With r²SCAN, we obtain for a (110) slab of Mg-Sc-Hf compound MgSc₂Hf [P4/mmm, no. 123] (9.0 Å slab) a surface energy γ of 1.3 J m-2. Calculations on a neutral He interstitial in Mg5Zn3 [P63/mcm] (32-atom cell, from the pure elements) with r²SCAN yield an E_form of 1.3 eV. Calculations on Zr2Nb2Fe4AsP3 [Pm] with GGA-PBEsol yield a volume of 13 A^3/atom. With PET-OMAD-S (machine-learned potential), we obtain for Ag₃CuGe₂S₆ [P1, no. 1] a S-wave velocity of the polycrystalline material of 1.880 km s⁻¹ and a θD from elastic constants of 230.8 K.